crystal; symmetry; case; method; result
zinc-blende CdTe; F-43m; interstitial Ru; DD-RSH-CAM; "shortest Ru–Te bond length, q = +2 2.73 angstrom; shortest Ru–Te bond length, q = +1 2.82 angstrom; shortest Ru–Cd bond length, q = 0 2.62 angstrom"
BiSbTe3; P2/m; Ru on Sb's site, an ordered alloy; r2SCAN+rVV10; "shortest Ru–Te bond length, q = 0 2.70 angstrom; Ru displacement from the ideal lattice site, charge state 0 0.18 angstrom; shortest Ru–Te bond length, q = -1 2.70 angstrom; Ru displacement from the ideal lattice site, charge state -1 0.23 angstrom"